Calculated properties

1. L12 PtNi₃(311) slab, thickness t = 4.3 Å: PBEsol γ_surf 2.49 J m⁻²
2. TaNb2W3 (space group P4/mmm), (110) surface, 4.5 Å film: HISS+SOC (remark: doubtful: it includes the strain energy of another functional's geometry) γ_surf 3.30 J m⁻²
3. CaLa2HfO6 (space group P21/c), (010) surface, 9.0 Å film: BEEF-vdW (remark: doubtful: it includes the strain energy of another functional's geometry) γ_surf 1.04 J m⁻²
4. In1 Ir1 O4(001) slab (space group P2/c), thickness t = 7.9 Å: r2SCAN γ_surf 1.43 J m⁻²
5. Ga1 In1 La1 Y1(110) slab (space group F4̄3m), thickness t = 10.5 Å: r2SCAN+SOC γ_surf 0.93 J m⁻²
6. V3Cr2Ru (space group P4/mmm), (101) surface, 11.0 Å film: r2SCAN γ_surf 3.43 J m⁻²
7. TiNiSi-type MnCoGe(010) slab, thickness t = 5.6 Å: PET-OMat-S (machine-learned potential) γ_surf 1.87 J m⁻²
8. ordered In₀.₅Ga₀.₅As(100) slab (space group P4̄m2), thickness t = 18.7 Å: AM05 (remark: doubtful: it includes the strain energy of another functional's geometry) γ_surf 0.54 J m⁻²